With BLYP, we obtain for ruthenium monohydride(110) [No. 225] (film 9.8 angstroms in thickness) a work function of 4.21 eV.

Calculations on Ag2LaO4 [No. 15] with DFT-HSE06 (remark: doubtful: the run may have ended in a false, metastable or unconverged electronic or spin state) yield a density of states within about 0.4 eV of the Fermi level of 0.312 states/eV per atom.

Calculations on vanadium on the Nb site (site 3 of 3) in Nb5Ta7 [No. 65] (substituted fraction x = 1/10) with DFT-PBEsol yield a density of states within about 0.4 eV of the Fermi level of 1.362 states/eV per atom.

Calculations on a neutral interstitial H atom in Ga2AgSc2 [No. 127] (30-atom simulation cell) with DFT-HSE06 yield a density of states within about 0.4 eV of the Fermi level of 0.443 states/eV per atom.

Calculations on an atomically thin sheet of Sn5Mg3O8 [No. 35] (number of layers: 2) with HSE06+D3 yield a calculated band gap of 1.95 eV.

With DFT-HSE06, we obtain for Ir4ScY3(110) [No. 123] (film 6.9 angstroms in thickness) (remark: doubtful) a density of states within about 0.2 eV of the Fermi level of 0.387 states/eV per atom.

With r²SCAN+SOC, we obtain for the (100) surface of BaRuIrGe2 [I-4m2] (4.3 Å film) (remark: doubtful: it includes the strain energy of another functional's geometry) a surface energy of 1.44 J/m².

Calculations on an atomically thin sheet of Ge2Bi2S5 [No. 164] (number of layers: 2) with DFT-HSE06 yield an electron affinity of 5.04 eV.